At the HSE06 hybrid DFT level, the neutral S vacancy (V_{S}) (site 5 of 5) in CdS (R3m, No. 160) (periodic cell with 40 atoms) shows an average outward movement of the atoms coordinating the defect site of -0.296 Å and a maximum displacement of a host atom from its unrelaxed position of 0.627 Å. According to r2SCAN meta-GGA, a neutral Sn-on-As antisite defect (Sn_{As}) in Sn3Y10As3 (P-62m, No. 189) (periodic cell with 32 atoms) has an average outward movement of the atoms coordinating the defect site of 0.033 Å and a maximum displacement of a host atom from its unrelaxed position of 0.080 Å. According to r2SCAN meta-GGA, a neutral Mg-on-Ge antisite defect (Mg_{Ge}) (4-fold site) in InMg4Sr2Ge3 (P-4m2, No. 115) (periodic cell with 30 atoms) has an average outward movement of the atoms coordinating the defect site of 0.157 Å and a maximum displacement of a host atom from its unrelaxed position of 0.180 Å. According to r2SCAN meta-GGA, a neutral Sc vacancy in ScAsO3 (R3m) (35-atom cell) has an average outward movement of the atoms coordinating the defect site of -0.247 Å and a maximum displacement of a host atom from its unrelaxed position of 2.184 Å. According to r2SCAN meta-GGA, the neutral Sr vacancy (Vac_{Sr}) (23-fold site) in VSr3Si2O8 (P-3m1, No. 164) (periodic cell with 42 atoms) (remark: doubtful: the result may have an error that comes from the set-up or the analysis) has an average outward movement of the atoms coordinating the defect site of 0.164 Å. At the DFT (PBEsol) level, the neutral Cu vacancy (V_{Cu}) in CuCoAc2O6 (C2/m, No. 12) (periodic cell with 40 atoms) shows an average outward movement of the atoms coordinating the defect site of 0.095 Å and a maximum displacement of a host atom from its unrelaxed position of 0.148 Å. According to r2SCAN meta-GGA, a neutral Mg-on-Rh antisite in MgZrRhAl (F-43m) (32-atom cell) has an average outward movement of the atoms coordinating the defect site of 0.032 Å and a maximum displacement of a host atom from its unrelaxed position of 0.051 Å. According to r2SCAN meta-GGA, a neutral Zr-on-Bi antisite defect (Zr_{Bi}) in Bi2AlZr3Hf3 (P-62m, No. 189) (periodic cell with 27 atoms) has an average outward movement of the atoms coordinating the defect site of -0.037 Å and a maximum displacement of a host atom from its unrelaxed position of 0.141 Å. At the DFT (PBEsol) level, the neutral S vacancy (V_{S}) (site 2 of 3) in ordered Mg0.2Cd0.8S (I-4m2, No. 119) (periodic cell with 30 atoms) shows an average outward movement of the atoms coordinating the defect site of -0.453 Å and a maximum displacement of a host atom from its unrelaxed position of 0.456 Å. According to DFT (PBEsol), the neutral Pd vacancy (V_{Pd}) (site 1 of 2) in Pd3Fe (I4/mmm, No. 139) (periodic cell with 32 atoms) has an average outward movement of the atoms coordinating the defect site of -0.045 Å and a maximum displacement of a host atom from its unrelaxed position of 0.067 Å. At the r2SCAN meta-GGA level, the neutral Ir vacancy (V_{Ir}) in IrCs2F6 (Fm-3m, No. 225) (periodic cell with 36 atoms) shows an average outward movement of the atoms coordinating the defect site of 0.525 Å and a maximum displacement of a host atom from its unrelaxed position of 0.525 Å. According to r2SCAN meta-GGA, a neutral Pd vacancy (site 3 of 4) in Ca2ZrPd9 (P4/mmm) (24-atom cell) (remark: doubtful: the cell, or its vacuum, may be too small for this result) has an average outward movement of the atoms coordinating the defect site of 0.009 Å and a maximum displacement of a host atom from its unrelaxed position of 0.034 Å.